Computed values

single Sn adatom at a close-packed step of Ni(100) | RPBE | first-neighbour Ni distance at the step foot 2.63 angstrom | adatom Bader charge at the step's foot 0.37 e | absolute value of the Hirshfeld magnetic moment at the step's foot 0.08 Bohr magnetons